Computed values

Y_Hf–V_O pair at the 180° domain wall lying in the (010) plane of the polar o-phase (Pca2₁) of Hf$_{0.5}$Zr$_{0.5}$O$_2$, with the tetragonal pattern reversed and the polar layers in register, which is locally Pbca, cations ordered in planes that alternate along c, charge +1, defect at (0, 0, 0) and (-0.25, -0.25, -0.25) of the non-polar parent's cell, 3-fold O site, one defect per 53 Å² of wall by HSE06 on r2SCAN+rVV10 geometries (remark: not checked against measurements; uncorrected for its images' field, which can attract the wall) => defect binding energy at the domain wall, where positive values favor binding -0.012 eV, absolute energy difference between the two domains 0.705 eV
Sc at the hcp Ru Σ7 (21$\bar{3}$0)[0001] symmetric tilt GB, replacing the most tightly squeezed ruthenium atom, one solute atom for every 0.61 nm² by DFT (r2SCAN) (remark: this method missed its lab check) => E$_{seg}$ relative to a substitutional site in bulk Ru (negative if bound) -0.43 eV
aqueous hydrolysis of the silicon model compound SiH(SiH$_3$)(OH)-SiH$_3$ at the Si-Si bond, associative reaction in pure water with 3 more waters included explicitly by ωB97M-V/C-PCM//B3LYP-D4 (remark: this method missed its lab check) => activation free energy at 25 °C (largest rise from the reactants or any earlier minimum) 110.9 kJ mol⁻¹, log10 of the per-bond transition state theory rate in s⁻¹ at 25 °C in pure H2O -6.6
the aqueous cleavage of the B-O bond of B(OH)2-OSi(OH)3 (a cluster model of borosilicate glass) by H3PO4 with H3O⁺, 3 further explicit waters, etchant at 1 mol/L, its parts already together, associative path by r2SCAN-D4/SMD//B3LYP-D4 (remark: this method missed its lab check; the change with temperature is unreliable) => log10 of the reaction rate per bond in 1/s from the Eyring equation at 80 °C with the preassociated etchant complex at 1 M 4.1, log10 of the reaction rate per bond in 1/s from the Eyring equation at 160 °C with the preassociated etchant complex at 1 M 3.8
In-Ga-Zn oxide (amorphous, 1:4:1 metal atomic ratio), O atom (bonded to 2 Ga and 1 Zn; 2.83 Å from the defect) at an O vacancy holding one H (charge +1; as H on metal; the missing O was bonded to 1 In and 2 Ga; nearest metals Ga at 1.9 Å, In at 2.5 Å, Ga at 2.9 Å, Ga at 2.9 Å and Ga at 3.3 Å) by HSE06 on r2SCAN geometries (remark: such values missed their lab check; a learned potential made the glass; the sign means little, as η is near 1) => ¹⁷O QCC (C_Q) 5.05 MHz
In-Ga-Zn oxide (amorphous, 3:1:2 metal atomic ratio), O atom (bonded to 3 In and 1 Ga; 3.26 Å from the defect) at interstitial H (charge -1; as a hydroxyl; nearest metals In at 2.6 Å, In at 2.7 Å, In at 3.0 Å, In at 3.0 Å and In at 3.1 Å) by DFT (r2SCAN) (remark: not checked against measurements; a learned potential made the glass; the structure isn't a minimum in HSE06; it may ionize in a larger cell; metals trap two of the electrons, and in HSE06 such forms are almost never as stable as charge +1; includes a lasting rearrangement of the glass; without the cell's charged background, about 0.2 eV higher per unit of positive charge; with the core hole its sign may differ) => O 1s BE shift (initial state only) vs. mean O BE of the defect-free film 0.48 eV, change in the atom's initial-state O 1s binding energy on introducing the defect -0.12 eV
wz-ZnO with a cation-site Cd concentration of 25%, single-domain (0001) epitaxial film, +1% biaxial strain, alloy modeled by one Zn$_{36}$Cd$_{12}$O$_{48}$ SQS by DFT (LDA) (remark: the same calculation in r2SCAN+rVV10 missed its lab check; the gap is narrow, which makes responses unsure) => d33,f (clamped film, out-of-plane) 8.77 pm/V
InGaZnO$_4$ in the amorphous state, In atom (bonded to 6 O; 3.92 Å from the defect) at an O vacancy holding two H (charge 0; as two H on metals; the missing O was bonded to 1 Ga and 2 Zn; nearest metals Zn at 1.5 Å, Zn at 2.7 Å, Zn at 2.8 Å, Zn at 3.5 Å and Ga at 3.5 Å) by LAK on r2SCAN geometries (remark: such values missed their lab check, which had only other elements; a learned potential made the glass; the structure isn't a minimum in HSE06; includes a lasting rearrangement of the glass) => ¹¹⁵In quadrupolar coupling constant C_Q 262 MHz